Simulation summary

According to DFT-PBEsol, orthorhombic BaPtAs2 in Cmcm, #63 (r2SCAN-optimized geometry with lattice parameters c < a < b) has a specific Sharvin conductance, (111) plane of 0.411 ×10¹⁵ S/m².

At the DFT-HSE06 level, SrCd2 in Imma (r2SCAN structure, axes a < b < c) shows a specific Sharvin conductance, (111) plane of 0.382 ×10¹⁵ S/m².

At the DFT-HSE06 level, orthorhombic HfNiP in Pnma, #62 (at the r2SCAN equilibrium geometry, lattice constants ordered b < a < c) shows a specific Sharvin conductance, (001) plane of 0.305 ×10¹⁵ S/m², a specific Sharvin conductance, (100) plane of 0.401 ×10¹⁵ S/m², a specific Sharvin conductance, (010) plane of 0.286 ×10¹⁵ S/m², a specific Sharvin conductance, (110) plane of 0.316 ×10¹⁵ S/m², a specific Sharvin conductance, (101) plane of 0.374 ×10¹⁵ S/m² and a specific Sharvin conductance, (011) plane of 0.294 ×10¹⁵ S/m².

According to DFT-HSE06, orthorhombic W2NiB2 in Immm, #71 (structure optimized with r2SCAN, axes chosen so that c > b > a) has a specific Sharvin conductance, (111) plane of 0.396 ×10¹⁵ S/m².

At the DFT-PBEsol level, orthorhombic ZrCoP in Pnma, #62 (at the r2SCAN equilibrium geometry, lattice constants ordered b < a < c) shows a specific Sharvin conductance, (001) plane of 0.0640 ×10¹⁵ S/m², a specific Sharvin conductance, (100) plane of 0.0503 ×10¹⁵ S/m², a specific Sharvin conductance, (010) plane of 0.0774 ×10¹⁵ S/m², a specific Sharvin conductance, (110) plane of 0.0724 ×10¹⁵ S/m², a specific Sharvin conductance, (101) plane of 0.0605 ×10¹⁵ S/m² and a specific Sharvin conductance, (011) plane of 0.0753 ×10¹⁵ S/m².

According to DFT-PBEsol, orthorhombic CaPtCd in Pnma, #62 (at the r2SCAN equilibrium geometry, lattice constants ordered b < a < c) has a specific Sharvin conductance, (111) plane of 0.443 ×10¹⁵ S/m².

At the DFT-r2SCAN level, cubic SrTl in Pm-3m, #221 (at the r2SCAN equilibrium geometry) shows a specific Sharvin conductance, (001) plane of 0.451 ×10¹⁵ S/m², a specific Sharvin conductance, (110) plane of 0.554 ×10¹⁵ S/m² and a specific Sharvin conductance, (111) plane of 0.606 ×10¹⁵ S/m².

At the r²SCAN with spin–orbit coupling level, Ba2Bi3 in Immm (r2SCAN structure, axes a < b < c) (remark: without dispersion, so weakly bound layers or chains may lie too far apart) shows a specific Sharvin conductance, (001) plane of 0.0562 ×10¹⁵ S/m², a specific Sharvin conductance, (100) plane of 0.171 ×10¹⁵ S/m², a specific Sharvin conductance, (010) plane of 0.408 ×10¹⁵ S/m², a specific Sharvin conductance, (110) plane of 0.270 ×10¹⁵ S/m², a specific Sharvin conductance, (101) plane of 0.160 ×10¹⁵ S/m² and a specific Sharvin conductance, (011) plane of 0.328 ×10¹⁵ S/m².

At the r²SCAN with spin–orbit coupling level, orthorhombic LuNiGe in Pnma, #62 (at the r2SCAN equilibrium geometry, lattice constants ordered b < a < c) shows a specific Sharvin conductance, (001) plane of 0.342 ×10¹⁵ S/m², a specific Sharvin conductance, (100) plane of 0.408 ×10¹⁵ S/m², a specific Sharvin conductance, (010) plane of 0.609 ×10¹⁵ S/m², a specific Sharvin conductance, (110) plane of 0.553 ×10¹⁵ S/m², a specific Sharvin conductance, (101) plane of 0.385 ×10¹⁵ S/m² and a specific Sharvin conductance, (011) plane of 0.560 ×10¹⁵ S/m².

At the DFT-r2SCAN level, A15 Nb3Al (at the r2SCAN equilibrium geometry) (remark: the lattice has imaginary phonons at 295 K in one or more functionals) shows a specific Sharvin conductance, (001) plane of 0.942 ×10¹⁵ S/m², a specific Sharvin conductance, (110) plane of 1.00 ×10¹⁵ S/m² and a specific Sharvin conductance, (111) plane of 1.02 ×10¹⁵ S/m².

According to DFT-PBEsol, L12 LaTl3 in Pm-3m, #221 (at the r2SCAN equilibrium geometry) has a specific Sharvin conductance, (001) plane of 0.560 ×10¹⁵ S/m², a specific Sharvin conductance, (110) plane of 0.567 ×10¹⁵ S/m² and a specific Sharvin conductance, (111) plane of 0.556 ×10¹⁵ S/m².

At the DFT-HSE06 level, LaRhZn in Pnma (r2SCAN structure, axes b < a < c) shows a specific Sharvin conductance, (001) plane of 0.243 ×10¹⁵ S/m², a specific Sharvin conductance, (100) plane of 0.275 ×10¹⁵ S/m², a specific Sharvin conductance, (010) plane of 0.396 ×10¹⁵ S/m², a specific Sharvin conductance, (110) plane of 0.376 ×10¹⁵ S/m², a specific Sharvin conductance, (101) plane of 0.275 ×10¹⁵ S/m² and a specific Sharvin conductance, (011) plane of 0.392 ×10¹⁵ S/m².

At the r²SCAN with spin–orbit coupling level, B2 RuAl in Pm-3m (remark: not checked against measurements) shows a specific Sharvin conductance, (001) plane of 1.25 ×10¹⁵ S/m², a specific Sharvin conductance, (110) plane of 1.33 ×10¹⁵ S/m², a specific Sharvin conductance, (111) plane of 1.35 ×10¹⁵ S/m² and a ballistic conductance per area, mean over all planes of 1.31 ×10¹⁵ S/m².

At the r²SCAN with spin–orbit coupling level, orthorhombic TiNiAs in Pnma, #62 (at the r2SCAN equilibrium geometry, lattice constants ordered b < a < c) shows a specific Sharvin conductance, (001) plane of 0.329 ×10¹⁵ S/m², a specific Sharvin conductance, (100) plane of 0.417 ×10¹⁵ S/m², a specific Sharvin conductance, (010) plane of 0.295 ×10¹⁵ S/m², a specific Sharvin conductance, (110) plane of 0.327 ×10¹⁵ S/m², a specific Sharvin conductance, (101) plane of 0.394 ×10¹⁵ S/m² and a specific Sharvin conductance, (011) plane of 0.297 ×10¹⁵ S/m².

According to LAK, Hf2Rh in Fd-3m (r2SCAN structure) has a specific Sharvin conductance, (001) plane of 0.316 ×10¹⁵ S/m², a specific Sharvin conductance, (110) plane of 0.339 ×10¹⁵ S/m² and a specific Sharvin conductance, (111) plane of 0.346 ×10¹⁵ S/m².

At the DFT-r2SCAN level, B33 ZrNi in Cmcm (r2SCAN structure, axes a < c < b) (remark: the lattice has imaginary phonons at 295 K in one or more functionals) shows a specific Sharvin conductance, (111) plane of 0.508 ×10¹⁵ S/m².

According to DFT-HSE06, tetragonal WBe12 in I4/mmm, #139 (at the r2SCAN equilibrium geometry) has a specific Sharvin conductance, (001) plane of 0.370 ×10¹⁵ S/m², a specific Sharvin conductance, (100) plane of 0.262 ×10¹⁵ S/m², a specific Sharvin conductance, (110) plane of 0.276 ×10¹⁵ S/m², a specific Sharvin conductance, (101) plane of 0.347 ×10¹⁵ S/m² and a specific Sharvin conductance, (111) plane of 0.333 ×10¹⁵ S/m².

At the DFT-PBEsol level, ScIr3B in Pm-3m (r2SCAN structure) shows a specific Sharvin conductance, (001) plane of 0.561 ×10¹⁵ S/m², a specific Sharvin conductance, (110) plane of 0.526 ×10¹⁵ S/m² and a specific Sharvin conductance, (111) plane of 0.540 ×10¹⁵ S/m².

At the r²SCAN with spin–orbit coupling level, CrB-type ScSi (remark: not checked against measurements) shows a specific Sharvin conductance, (001) plane of 0.821 ×10¹⁵ S/m², a specific Sharvin conductance, (100) plane of 0.251 ×10¹⁵ S/m², a specific Sharvin conductance, (010) plane of 0.322 ×10¹⁵ S/m², a specific Sharvin conductance, (110) plane of 0.270 ×10¹⁵ S/m², a specific Sharvin conductance, (101) plane of 0.630 ×10¹⁵ S/m² and a specific Sharvin conductance, (011) plane of 0.775 ×10¹⁵ S/m².

According to r²SCAN with spin–orbit coupling, Hf3As2 in Pnma (r2SCAN structure, axes b < c < a) has a specific Sharvin conductance, (001) plane of 0.218 ×10¹⁵ S/m², a specific Sharvin conductance, (100) plane of 0.191 ×10¹⁵ S/m², a specific Sharvin conductance, (010) plane of 0.197 ×10¹⁵ S/m², a specific Sharvin conductance, (110) plane of 0.198 ×10¹⁵ S/m², a specific Sharvin conductance, (101) plane of 0.207 ×10¹⁵ S/m² and a specific Sharvin conductance, (011) plane of 0.207 ×10¹⁵ S/m².

According to DFT-HSE06, cubic PdP3 in Im-3, #204 (at the r2SCAN equilibrium geometry) has a specific Sharvin conductance, (001) plane of 0.291 ×10¹⁵ S/m², a specific Sharvin conductance, (110) plane of 0.290 ×10¹⁵ S/m² and a specific Sharvin conductance, (111) plane of 0.292 ×10¹⁵ S/m².

According to r²SCAN with spin–orbit coupling, LaOs2B2 in Fddd (r2SCAN structure, axes a < b < c) has a specific Sharvin conductance, (111) plane of 0.262 ×10¹⁵ S/m².

According to r²SCAN with spin–orbit coupling, hexagonal Nb3Se4 in P63/m, #176 (at the r2SCAN equilibrium geometry) has a specific Sharvin conductance, (0001) plane of 0.296 ×10¹⁵ S/m², a specific Sharvin conductance, (10-10) plane of 0.0509 ×10¹⁵ S/m², a specific Sharvin conductance, (11-20) plane of 0.0502 ×10¹⁵ S/m² and a specific Sharvin conductance, (10-11) plane of 0.275 ×10¹⁵ S/m².

According to DFT-PBEsol, tetragonal SrAu2Sn2 in P4/nmm, #129 (at the r2SCAN equilibrium geometry) has a specific Sharvin conductance, (001) plane of 0.354 ×10¹⁵ S/m², a specific Sharvin conductance, (100) plane of 0.526 ×10¹⁵ S/m², a specific Sharvin conductance, (110) plane of 0.513 ×10¹⁵ S/m², a specific Sharvin conductance, (101) plane of 0.517 ×10¹⁵ S/m² and a specific Sharvin conductance, (111) plane of 0.509 ×10¹⁵ S/m².

According to DFT-PBEsol, L21 Au2ScAl (at the r2SCAN equilibrium geometry) has a specific Sharvin conductance, (001) plane of 0.697 ×10¹⁵ S/m², a specific Sharvin conductance, (110) plane of 0.726 ×10¹⁵ S/m² and a specific Sharvin conductance, (111) plane of 0.771 ×10¹⁵ S/m².

At the DFT-r2SCAN level, Ga in Cmcm (remark: not checked against measurements; the lattice has imaginary phonons at 295 K in one or more functionals) shows a specific Sharvin conductance, (001) plane of 1.22 ×10¹⁵ S/m², a specific Sharvin conductance, (100) plane of 0.898 ×10¹⁵ S/m², a specific Sharvin conductance, (010) plane of 0.971 ×10¹⁵ S/m², a specific Sharvin conductance, (110) plane of 0.915 ×10¹⁵ S/m², a specific Sharvin conductance, (101) plane of 1.09 ×10¹⁵ S/m² and a specific Sharvin conductance, (011) plane of 1.15 ×10¹⁵ S/m².

At the DFT-HSE06 level, rhombohedral Ca3Pd2 in R-3, #148 (at the r2SCAN equilibrium geometry) shows a specific Sharvin conductance, (0001) plane of 0.291 ×10¹⁵ S/m², a specific Sharvin conductance, (10-10) plane of 0.249 ×10¹⁵ S/m², a specific Sharvin conductance, (11-20) plane of 0.250 ×10¹⁵ S/m² and a specific Sharvin conductance, (10-11) plane of 0.257 ×10¹⁵ S/m².

According to DFT-PBEsol, SrRh2As2 in I4/mmm (r2SCAN structure) has a specific Sharvin conductance, (001) plane of 0.474 ×10¹⁵ S/m², a specific Sharvin conductance, (100) plane of 0.490 ×10¹⁵ S/m², a specific Sharvin conductance, (110) plane of 0.519 ×10¹⁵ S/m², a specific Sharvin conductance, (101) plane of 0.501 ×10¹⁵ S/m² and a specific Sharvin conductance, (111) plane of 0.522 ×10¹⁵ S/m².

At the LAK level, orthorhombic TiNiSi in Pnma (r2SCAN structure, axes b < a < c) shows a specific Sharvin conductance, (111) plane of 0.0742 ×10¹⁵ S/m².

According to DFT-HSE06, hexagonal Hf5CuSb3 in P63/mcm, #193 (at the r2SCAN equilibrium geometry) has a specific Sharvin conductance, (0001) plane of 0.468 ×10¹⁵ S/m², a specific Sharvin conductance, (10-10) plane of 0.244 ×10¹⁵ S/m², a specific Sharvin conductance, (11-20) plane of 0.249 ×10¹⁵ S/m² and a specific Sharvin conductance, (10-11) plane of 0.407 ×10¹⁵ S/m².

At the LAK level, LaNiIn4 in Cmcm (r2SCAN structure, axes a < c < b) shows a specific Sharvin conductance, (001) plane of 0.410 ×10¹⁵ S/m², a specific Sharvin conductance, (100) plane of 0.450 ×10¹⁵ S/m², a specific Sharvin conductance, (010) plane of 0.287 ×10¹⁵ S/m², a specific Sharvin conductance, (110) plane of 0.439 ×10¹⁵ S/m², a specific Sharvin conductance, (101) plane of 0.431 ×10¹⁵ S/m² and a specific Sharvin conductance, (011) plane of 0.387 ×10¹⁵ S/m².

According to DFT-PBEsol, rhombohedral Pd3Tl2Se2 in R-3m, #166 (at the r2SCAN equilibrium geometry) has a specific Sharvin conductance, (0001) plane of 0.349 ×10¹⁵ S/m², a specific Sharvin conductance, (10-10) plane of 0.352 ×10¹⁵ S/m², a specific Sharvin conductance, (11-20) plane of 0.358 ×10¹⁵ S/m² and a specific Sharvin conductance, (10-11) plane of 0.340 ×10¹⁵ S/m².